Simulation summary

We ran r2SCAN+rVV10 with PBEsol's Born charges and ε∞ on rutile TiO2 ((111) film at -0.5% biaxial strain, space group C2/m, the ideal rutile cell's axes a ≤ b, single domain at 0 K and fixed strain) (remark: this method missed its lab check; undoped rutile TiO2 comes out much too soft) and found that its through-thickness large-signal dielectric constant κ for a ±1 MV/cm field swing is 250, its out-of-plane polarization change ΔP⊥ under an applied field of 1 MV/cm is 22.02 μC/cm² and its volumetric energy storage density (ESD) at 1 MV/cm applied across the film thickness is 9.45 J/cm³.
When Ru on Ge's site in diamond-cubic Ge (space group Fd-3m) is calculated with DD-RSH-CAM (remark: an unsure finite-size correction; this method missed its lab check on levels), the ZPL position for hole capture by a center of charge -1 is 0.53 eV.